Computed values

crystal & space group & theory & ΔE_f [eV/atom] \\
\hline
SnHf3S8 & P-4m2 & rev-vdW-DF2 & -1.24 \\
ordered Zr0.5Ti0.5Ge & P4/mmm & vdW-DF-cx & -0.62 \\